We ran HSE06 on r2SCAN geometries on an O atom (bonded to 3 In and 1 Ga at 1.90 to 2.36 Å) in amorphous In-Ga-Zn oxide (In:Ga:Zn = 3:2:1) (defect-free, quenched sample 4) (remark: such values missed their lab check; a learned potential made the glass) and found that its quadrupole coupling C_Q of ¹⁷O is -2.10 MHz.